Simulation summary

hexagonal Nb3C2As in P6_3/mmc, No. 194; r²SCAN; ⟨V_Bader⟩(Nb): 12.0 Å^3; ⟨V_Bader⟩(C): 11.8 Å^3; ⟨V_Bader⟩(As): 20.0 Å^3
orthorhombic C4H11ClSi in Pna2_1, No. 33; r2SCAN+rVV10; ⟨V_Bader⟩(Si): 4.5 Å^3; ⟨V_Bader⟩(C): 14.1 Å^3; ⟨V_Bader⟩(H): 7.2 Å^3; ⟨V_Bader⟩(Cl): 31.4 Å^3
Ag6AuSb in P-1; r²SCAN; ⟨V_Bader⟩(Ag): 17.6 Å^3; ⟨V_Bader⟩(Au): 22.0 Å^3; ⟨V_Bader⟩(Sb): 23.4 Å^3
tetragonal Nb8Pd in I4/mmm, No. 139; r²SCAN; ⟨V_Bader⟩(Nb): 17.3 Å^3; ⟨V_Bader⟩(Pd): 20.4 Å^3
monoclinic Fr2CrH4F10 in P2_1/c, No. 14; r2SCAN+U; ⟨V_Bader⟩(Fr): 39.4 Å^3; ⟨V_Bader⟩(Cr): 6.3 Å^3; ⟨V_Bader⟩(H): 1.0 Å^3; ⟨V_Bader⟩(F): 16.6 Å^3
tetragonal K10O3I4 in I4/mmm, No. 139; r2SCAN+rVV10; ⟨V_Bader⟩(K): 22.0 Å^3; ⟨V_Bader⟩(O): 21.5 Å^3; ⟨V_Bader⟩(I): 59.4 Å^3
cubic Na3HPo in Pm-3m, No. 221; r²SCAN; ⟨V_Bader⟩(Na): 10.2 Å^3; ⟨V_Bader⟩(H): 17.6 Å^3; ⟨V_Bader⟩(Po): 63.0 Å^3
rhombohedral Y3Cu7Zn2 in R-3m, No. 166; r²SCAN; ⟨V_Bader⟩(Y): 15.7 Å^3; ⟨V_Bader⟩(Cu): 16.4 Å^3; ⟨V_Bader⟩(Zn): 15.0 Å^3
rhombohedral Lu2Zn17 in R-3m, No. 166; r²SCAN; ⟨V_Bader⟩(Lu): 16.0 Å^3; ⟨V_Bader⟩(Zn): 15.1 Å^3
BaBiO(AsO4) in P-1; r²SCAN; ⟨V_Bader⟩(Ba): 24.1 Å^3; ⟨V_Bader⟩(Bi): 22.6 Å^3; ⟨V_Bader⟩(As): 7.9 Å^3; ⟨V_Bader⟩(O): 16.7 Å^3
orthorhombic Fe2Rh3Pt2 in Cmmm, No. 65; r²SCAN; ⟨V_Bader⟩(Fe): 10.1 Å^3; ⟨V_Bader⟩(Rh): 14.6 Å^3; ⟨V_Bader⟩(Pt): 17.3 Å^3
WNiPd4 in C2/c; r²SCAN; ⟨V_Bader⟩(W): 14.0 Å^3; ⟨V_Bader⟩(Ni): 11.3 Å^3; ⟨V_Bader⟩(Pd): 15.0 Å^3
tetragonal BaFe2As2 in I4/mmm, No. 139; r²SCAN; ⟨V_Bader⟩(Ba): 26.5 Å^3; ⟨V_Bader⟩(Fe): 13.5 Å^3; ⟨V_Bader⟩(As): 27.0 Å^3
orthorhombic AgMnAuO4 in Imma, No. 74; r2SCAN+U; ⟨V_Bader⟩(Ag): 19.5 Å^3; ⟨V_Bader⟩(Mn): 6.8 Å^3; ⟨V_Bader⟩(Au): 17.0 Å^3; ⟨V_Bader⟩(O): 11.2 Å^3
tetragonal Pt2TiAl in I4/mmm, No. 139; r²SCAN; ⟨V_Bader⟩(Pt): 22.5 Å^3; ⟨V_Bader⟩(Ti): 9.1 Å^3; ⟨V_Bader⟩(Al): 6.3 Å^3
TmNiBi in F-43m; r²SCAN; ⟨V_Bader⟩(Tm): 16.1 Å^3; ⟨V_Bader⟩(Ni): 17.4 Å^3; ⟨V_Bader⟩(Bi): 31.1 Å^3